Computed values

Compound & System & Method & Remark & Result \\
\hline
silicon & interstitial hafnium atom, net spin 3 μB at charge +1 and 2 μB at charge 0 & HSE06 hybrid DFT & the spin is unsure; such energies were too low in their lab check & vertical PL energy, conduction band electron captured by the defect at q = +1 0.20 eV; E_opt (vertical), electron photoionization to the conduction band from charge 0 0.32 eV; vertical photoluminescence energy for hole capture at charge 0 0.82 eV; vertical absorption energy for exciting a valence band electron to the defect at charge +1 0.93 eV \\
surface reaction C5* (ring) → CCCCC* on Ir(111) & ring-C5: a ring of bare carbon atoms & rev-vdW-DF2 & not checked against measurements & reaction energy with each species adsorbed separately -1.34 eV \\
amorphous InGaZnO4 with a low mass density of 5.53 g cm⁻³ & O atom (bonded to 1 Ga and 2 Zn; 3.62 Å from the defect) at an O vacancy holding two H (charge +2; as one H on metal and a hydroxyl; the missing O was bonded to 2 In and 2 Zn; nearest metals In at 1.9 Å, In at 2.1 Å, Zn at 2.4 Å, Zn at 3.1 Å and Ga at 3.6 Å) & HSE06 on r2SCAN geometries & such values missed their lab check; a learned potential made the glass; the sign means little, as η is near 1 & C_Q(¹⁷O) -4.11 MHz \\
wurtzite AlN alloyed with Sc at 8.33% of the cation sites & (0001) film at +3% biaxial strain, one quasi-random Al44Sc4N48 cell & r2SCAN+rVV10 & this method missed its lab check & kt2 (electromechanical coupling) 20.6 % \\
amorphous SiO2 with 4.1 OH per nm² & reaction O-[C3H9Si]* + MoCl5 → O-MoCl4* + [C3H9Si]Cl at a full inhibitor layer of (dimethylamino)trimethylsilane (bound by SiMe3(NMe2) + H* → SiC3H9* + C2H7N; 2.8 per nm²), less one molecule per cell,, 1.45 nm² cell & rev-vdW-DF2//r2SCAN+rVV10 & not checked against measurements; an unconfirmed saddle; one patch of a glass that a learned potential made; the slab has a lower form & transition-state energy relative to the separated reactants 1.33 eV; ETS − EIS, with the adsorbed state as initial state (IS) 1.91 eV \\
unsupported (100) nanosheet comprising 6 cationic layers of t-ZrO2 (P42/nmc) & indexed on a 3.6 × 3.6 × 5.2 Å cell, bare & HSE06 on r2SCAN+rVV10 geometries & not checked against measurements; the film left that phase as it relaxed, and what it became depends on the search & surface excess energy per unit area relative to the parent crystal, averaged over both sides 1.127 J m-2; relative energy ΔE referenced to monoclinic P21/c bulk 534.1 meV per cation; magnitude of the vacuum potential step across the slab 0.00 eV \\
Ru(0001) with one top-layer Ru atom replaced by Mg & - & r2SCAN+rVV10 on rescaled rev-vdW-DF2 geometries & the same calculation in rev-vdW-DF2 missed its lab check on pure metals & substitutional energy of Mg at the Ru site (μ_Mg and μ_Ru from the pure solids) -1.07 eV; E_seg (vs. equivalent site 4.2 Å deep, negative when this site is preferred) -1.76 eV \\
the reaction Mo(acac)* + H* → Mo* + Hacac* on Mo(110) & Hacac: acetylacetone (enol), acac: acetylacetonate & rev-vdW-DF2 & this method puts whole depositions too far uphill & reaction energy with each species adsorbed separately 1.07 eV \\